Computed values

We ran harmonic transition-state theory on r2SCAN+rVV10//rev-vdW-DF2 on the elementary step CHCNCH* → CHCNC* + H* at the Al/Ir-terminated (110) surface of IrAl (remark: the same calculation in rev-vdW-DF2 missed its lab check on barriers) and found that its log10(k_f/s⁻¹) at 200 °C is 1.3, its log10(k_f/s⁻¹) at 300 °C is 3.4, its log10(k_f/s⁻¹) at 400 °C is 4.9 and its log10 k_b (s⁻¹ per site, unit coverages) at 300 °C is 1.6.

We ran r2SCAN+rVV10 on the reaction Mo(NtBu)2(NMe2)2 → Mo(NtBu)2(NMe2)* + NMe2* (Mo(NtBu)2(NMe2)2 = bis(tert-butylimido)bis(dimethylamido)molybdenum) at a full inhibitor layer of trimethoxy(propyl)silane (bound by Si(nPr)(OMe)3 → SiC5H13O2* + CH2O* + ½ H2; 2.0 per nm²) on bare tungsten(110) (1.48 nm² cell) (remark: the inhibitors move aside, over an unknown barrier) and found that its Bader charge of the reacting W atom at the transition state is 0.10 e, its Bader charge of the reacting Mo atom at the transition state is 1.96 e and its Bader charge of the reacting N atom at the transition state is -1.08 e.

When an O atom (bonded to H and O) of intact adsorbed H2O2 on bare NiSi(010), in the setting Pnma, whose b is the shortest axis (coverage 0.89 per nm²) is calculated with RPBE ΔSCF on r2SCAN+rVV10 geometries (remark: not checked against measurements; the thin slab distorts; the surface is metastable, as it has a lower form; at best metastable, as a reacted form is lower), the O 1s core-level shift relative to O bonded to H and O in gas-phase H₂O₂ (adsorbate-free surface's work function added) is -4.66 eV.

We ran rev-vdW-DF2 on a cluster of 6 Au atoms on the bare GaN(10-10) surface (unreacted with the surface) (remark: the same calculation in r2SCAN+rVV10 missed its lab check; a larger cell may hold a lower, longer shape) and found that its energy of the heaped or upright form less the flat-lying form is -0.20 eV.

When In₂O₃ in the Ia-3 structure with 2.08% substitution of O by F (9.5×10²⁰ cm⁻³) (periodic array of neutral dopants, at the undoped r2SCAN lattice, no spin-orbit coupling) is calculated with HSE06 on r2SCAN geometries (remark: not checked against measurements), the E_V(doped) − E_V(undoped) with the host cores aligned is -0.028 eV, the fraction of spectral weight preserved at the valence band edge is 97 %, the proportion of the VBM wavefunction residing on F is 0.0 %, the CBM energy of the doped crystal relative to the pristine CBM, after alignment at the host cores is -0.164 eV, the spectral weight retained by the conduction band edge is 99 % and the fraction of the conduction band edge state on fluorine is 0.4 %.

We ran LDA on r2SCAN geometries on 1/3[-12-10](10-11) slip in hexagonal Zn (P6₃/mmc) (remark: not checked against measurements) and found that its γ_us (normal relaxation only) is 599 mJ/m².

When 6-atom Mo cluster on the clean buckled-dimer Si(100)-p(2×2) surface (lowest form found, unreacted with the surface) is calculated with HSE06+D3(BJ)//r2SCAN+rVV10 (remark: the same calculation in r2SCAN+rVV10 missed its lab check; may include a change of the surface itself; an atom lies within the surface; rests on an intact structure that is metastable against reacting with the surface; the program warned about an electronic state), the binding energy per atom relative to isolated adatoms (positive = bound) is 0.87 eV, the average binding energy per atom of the supported cluster, free-atom reference (positive = bound) is 4.63 eV and the dissociation energy into adsorbed 4-atom and 2-atom clusters is 0.33 eV.

When an O atom (bonded to 1 In and 2 Ga; 3.98 Å from the defect) at interstitial H (charge -1; as a hydroxyl; nearest metals Zn at 2.1 Å, Ga at 2.3 Å, Ga at 2.5 Å, In at 2.9 Å and In at 3.2 Å) in amorphous InGaZnO4 (cooled at 270 K/ps) is calculated with HSE06 on r2SCAN geometries (remark: such values missed their lab check; a learned potential made the glass; metals trap two of the electrons, and in HSE06 such forms are almost never as stable as charge +1; includes a lasting rearrangement of the glass; the sign means little, as η is near 1), the C_Q(¹⁷O) is -4.27 MHz.